Task: estimate the r2SCAN ΔSCF on r2SCAN+rVV10 geometries result for an F atom (bonded to Si, and to Hf of the surface) of intact adsorbed SiMe3F on amorphous HfO2 with 6.7 OH groups/nm² (surface coverage 0.84 nm⁻²) (remark: not checked against measurements; one small patch, and a learned potential made the glass).
Answer: core-level F 1s binding-energy shift (relative to F bonded to Si in gaseous SiMe3F) -0.26 eV, initial-state part of the F 1s shift (relative to F bonded to Si in gaseous SiMe3F) 1.27 eV and final-state (screening) part of the F 1s shift (relative to F bonded to Si in gaseous SiMe3F) -1.53 eV

Q: What does r²SCAN give for Zn diffusion along the Σ11 (113)[1-10] symmetric tilt grain boundary in fcc Ir (remark: this method missed its lab check)?
A: The E_m of the substitutional Zn–Ir vacancy pair along [1-10] is 1.46 eV and the E_m of the substitutional Zn–Ir vacancy pair along [33-2] is 2.51 eV.

Q: What does ωB97M-V//ωB97X-D3(BJ) give for the gas-phase dissociative electron attachment e⁻ + MnCp(CO)(PF3) → MnCp(CO) + PF3⁻ (remark: not checked against measurements; a ground state's spin is unsure)?
A: The thermodynamic threshold (T = 0 K) is 1.21 eV.

Task: estimate the HISS result for S on O's site in HfZrO4 (Pc) (on the O site with 2 Hf + 1 Zr neighbours at a mean 2.11 Å, net spin 1 μB at charge +1 and 0 μB at charge 0) (remark: one charge is never the lowest (negative U); the host also self-traps holes; such barriers missed their lab check, and real ones can be far lower).
Answer: ΔE_b for hole capture, q = 0 (classical, from potential energy curves along the configuration coordinate) 0.33 eV and Marcus activation energy for hole capture by the defect in charge state 0 0.24 eV

Q: What does binary-encounter-Bethe (BEB) theory on G0W0 levels//ωB97X-D3(BJ) give for gaseous P(OH)3 (name: trihydroxyphosphine) (remark: not checked against measurements)?
A: The total ionization cross section at an incident electron energy of 70 eV is 8.87 Å², the total ionization cross section at an incident electron energy of 100 eV is 8.96 Å², the total ionization cross section at an incident electron energy of 200 eV is 7.52 Å², the total ionization cross section at an incident electron energy of 500 eV is 4.62 Å² and the total ionization cross section at an incident electron energy of 1000 eV is 2.85 Å².

Q: What does r2SCAN+rVV10 give for an unsupported 6-cation-layer (010) slab cleaved from ferroelectric o-ZrO2 (Pca21) (polar along c, each face carrying 3 H2O per 27 Å² surface cell) (remark: not checked against measurements; the bare film is only metastable; some molecules are loosely bound and turn easily; sensitive to the arrangement of H)?
A: The ionisation energy minus that of the adsorbate-free film (taken from the bulk valence band edge, mean of both sides) is -1.29 eV.

Q: What does harmonic transition-state theory on r2SCAN+rVV10//rev-vdW-DF2 give for the dissociation of adsorbed AlClF2 into adsorbed AlF2 and Cl on the Al/Ru-terminated RuAl(110) surface (remark: the same calculation in rev-vdW-DF2 missed its lab check on barriers; the slab's lower magnetic state isn't used)?
A: The lg(k_fwd/s⁻¹) at 200 °C is 11.5, the lg(k_fwd/s⁻¹) at 300 °C is 11.7, the lg(k_fwd/s⁻¹) at 400 °C is 11.8, the log10 of the reverse rate coefficient in s⁻¹ per surface site at 300 °C, for unit coverages of the reacting species is 11.7 and the common logarithm of the reaction probability per molecule striking the surface from the gas at 300 °C is 0.0.

Task: estimate the r²SCAN result for an O atom (bonded to 2 Ga and 1 Zn; 3.97 Å from the defect) at interstitial H (charge -1; as H on metal; nearest metals Ga at 1.5 Å, Ga at 2.6 Å, Ga at 2.8 Å, Ga at 3.1 Å and Zn at 3.1 Å) in amorphous Ga-Zn oxide (Ga:Zn = 2:1) (remark: not checked against measurements; a learned potential made the glass; usually not the lowest form at this charge; includes a lasting rearrangement of the glass; without the cell's charged background, about 0.2 eV higher per unit of positive charge; with the core hole its sign may differ).
Answer: initial-state contribution to the O 1s binding energy shift from the average over O atoms in the defect-free film 0.21 eV and initial-state contribution to the O 1s binding energy shift, referenced to the same atom with no defect present -0.09 eV

Task: estimate the PBEsol on rescaled r2SCAN geometries result for an extra S atom in amorphous TiN (in one cell, at the highest saddle of the easiest endless path, with nearby atoms Ti 2.22, Ti 2.25, Ti 2.32, Ti 2.39, Ti 2.47 Å away, without zero-point energy) (remark: not checked against measurements; an unconverged hop may be higher; for H in metallic glasses such barriers are mostly above the measured ones; a learned potential made the glass).
Answer: activation energy Q_p for permeation from gaseous triplet S2 on a per-atom basis 1.53 eV

Task: estimate the PBEsol result for the band of the O-H stretch of OH bonded to Ge (one mode per cell) at the reacting site before the step Ge-O-H* + Hf(NMe2)4 → Ge-O-Hf(NMe2)3* + HNMe2 (earlier: GeCl4 binds at O-H and loses Cl as HCl, then H2O replaces the grafted group's Cl with OH, releasing HCl (three times)) on hydroxylated (101) face of α-cristobalite SiO2 with 4.9 OH nm⁻² present as single silanols (slab model with a cell area of 1.6 nm²).
Answer: d_avg of the bonds involved in the stretching mode 0.974 Å

Q: What does ωB97X-D3(BJ) give for gaseous MoH(SiHF2)(EtCp)2?
A: The electric dipole moment is 5.01 D.

Task: estimate the PBEsol on HSE06 geometries result for Ru_Al in alpha-Al2O3 (R-3c) (charge 0, spin 1/2, about C3 symmetry, nucleus: Al with 6 O at 1.84 to 2.02 Å, 2.67 Å from the atom with the most spin) (remark: the isotropic part lacks core polarization).
Answer: isotropic hyperfine parameter a for ²⁷Al 6.05 MHz and axial part b of the aluminum-27 hyperfine interaction (A∥ = A_iso + 2b) 1.04 MHz

Task: estimate the r²SCAN result for a Ga atom (bonded to 5 O; 3.62 Å from the defect) at an O vacancy holding two H (charge 0; as two H on metals; the missing O was bonded to 3 Ga; nearest metals Ga at 1.7 Å, Ga at 2.1 Å, Ga at 2.9 Å, Ga at 3.2 Å and Ga at 3.5 Å) in Ga2O3 (amorphous) (remark: not checked against measurements; a learned potential made the glass; with the core hole its sign may differ).
Answer: initial-state contribution to the Ga 1s binding energy shift from the average over Ga atoms in the defect-free film -0.64 eV and initial-state contribution to the Ga 1s binding energy shift, referenced to the same atom with no defect present 0.04 eV

Q: What does HSE06 give for a V_N-Mg_Ga pair in Ga1 N1 (M_tot = 0 μ_B at q = +2, M_tot = 1 μ_B at q = +1) (remark: one charge is never the lowest (negative U); such values missed their lab check)?
A: The Franck–Condon shift d_FC in charge state +2, from the geometry of charge state +1 is 0.86 eV, the dimensionless Huang–Rhys coupling constant S for the defect relaxing in charge state +2 from its charge +1 geometry is 37, the effective mode energy in charge state +2, one-dimensional +2/+1 configuration coordinate is 20 meV, the Franck–Condon shift d_FC in charge state +1, from the geometry of charge state +2 is 0.98 eV, the dimensionless Huang–Rhys coupling constant S for the defect relaxing in charge state +1 from its charge +2 geometry is 38 and the effective mode energy in charge state +1, one-dimensional +2/+1 configuration coordinate is 23 meV.

Q: What does r2SCAN+rVV10 give for the band of the rock of CH3 bonded to N (the 2nd highest in wavenumber of 3 such; 2 modes per cell) at the reacting site after the step SiMe3(NMe2) → SiMe3* + NMe2* on clean (111) surface of silver (slab model with a cell area of 1.2 nm²) (remark: such values missed their lab check in r2SCAN+rVV10; the product may have lower forms)?
A: The harmonic freq. (intensity-weighted avg.) is 1104 cm-1 and the harmonic wavenumber with deuterium substituted for hydrogen is 871 cm-1.

Task: estimate the HSE06 on r2SCAN geometries result for an O atom (bonded to 1 In and 3 Zn at 1.89 to 2.27 Å) in non-crystalline In–Ga–Zn oxide with [In]:[Ga]:[Zn] = 2:1:3 (quenched structure 3, no defects) (remark: such values missed their lab check; a learned potential made the glass).
Answer: ¹⁷O quadrupolar coupling constant C_Q 2.02 MHz